HSEsol gives LiAgAl₂S₄ (space group I4̄, tetragonal) a calculated smallest direct gap of 4.099 eV, a hole eff. mass (directional harmonic avg.) of 1.459 m_e, a G_VRH of 23.74 GPa, an isotropic Young's modulus in the Voigt–Reuss–Hill (VRH) scheme of 62.98 GPa, an elastic constant C11 of 82.47 GPa and an elastic constant C12 of 46.47 GPa.
r2SCAN gives defect zinc-blende Si₃P₄ ((110) plane strained biaxially by +0.75%) a mass density of 2.610 g/cm3, a mean nearest-neighbour distance of 2.274 Å, a smallest first-neighbour distance of silicon of 2.273 Å, a longest Si bond length in the first coordination shell of 2.282 Å and a (110) out-of-plane strain of -0.269 %.
r2SCAN gives TiTa₂V₃N₆ (space group P3m1, trigonal) (cell parameters taken from TiTa₂Nb₃N₆) a mean nearest-neighbour distance of 2.199 Å and a ⟨d⟩ from the V site to its 6 NNs of 2.179 Å.
PET-OMat-S (machine-learned potential) predicts that Ca₂CoPt₃ (space group C2/m, monoclinic) has a ΔH_f of -0.7 eV per atom.
r2SCAN predicts that TiNbGaAl (space group Pmmm) (-2% biaxial strain in the (100) plane) has a D(E) averaged from about 0.2 eV below to about 0.2 eV above E_F of 0.488 states/eV per atom, a ⟨v_F⟩ of 5.334 10⁵ m/s, a strain energy of 5.989 meV per atom and a direction-averaged in-plane stress σ_ip (positive for tension) of -3.490 GPa.
HSE06 gives CuGa₃As₂Se₂ (space group P4̄m2, tetragonal) a calculated VBM–CBM gap of 0.9 eV.
TASK predicts that CdZnIn₄O₈ (space group F4̄3m, cubic) has an average electron effective mass of 0.25 m_e.
PET-OMat-S (machine-learned potential) gives HfTa2Cu (space group P4/mmm) a cell volume per atom of 18 Å^3/atom.